Computed values

At the r2SCAN level, an O atom (bonded to 1 In, 1 Ga and 1 Zn; 2.81 Å from the defect) at an O vacancy holding one H (charge -1; as H on metal; the missing O was bonded to 2 In and 1 Ga; nearest metals Ga at 1.7 Å, In at 2.6 Å, Ga at 3.2 Å, Zn at 3.3 Å and In at 3.5 Å) in InGaZnO4 in a low-density amorphous state at 4.75 g/cm³ (remark: such values missed their lab check; a learned potential made the glass; it may ionize in a larger cell; metals trap two of the electrons, and in HSE06 such forms are almost never as stable as charge +1) shows a ¹⁷O QCC (C_Q) of 5.38 MHz and an EFG tensor asymmetry of 0.13.